{"compound": "low-density a-InGaZnO4 model with ρ = 5.24 g·cm⁻³", "system": "O atom (bonded to 2 In and 1 Zn; 3.25 Å from the defect) at an O vacancy (charge 0; the missing O was bonded to 2 Ga and 1 Zn; nearest metals Zn at 1.5 Å, Ga at 1.5 Å, Ga at 2.6 Å, In at 3.3 Å and In at 3.8 Å)", "method": "DFT-r2SCAN", "remark": "such values missed their lab check; a learned potential made the glass; includes a lasting rearrangement of the glass", "C_Q(¹⁷O) [MHz]": 3.61, "quadrupolar asymmetry parameter η_Q": 0.52}